Calculated properties

amorphous InGaZnO4 quenched at 3 K/ps, metal atom (of those within 4 Å) whose 1s level changes most at interstitial H (charge +1) by DFT (r2SCAN) (remark: such values missed their lab check; a learned potential made the glass; most sites include a lasting rearrangement of the glass) -> size of the quadrupole coupling C_Q of ⁶⁷Zn (mean over 6 sites where that is Zn) 25.9 MHz, size of the quadrupole coupling C_Q of ⁶⁷Zn (lowest of 6 sites where that is Zn) 16.9 MHz, size of the quadrupole coupling C_Q of ⁶⁷Zn (highest of 6 sites where that is Zn) 43.7 MHz, scatter (1σ) of the size of the quadrupole coupling C_Q of ⁶⁷Zn (over 6 sites where that is Zn) 9.6 MHz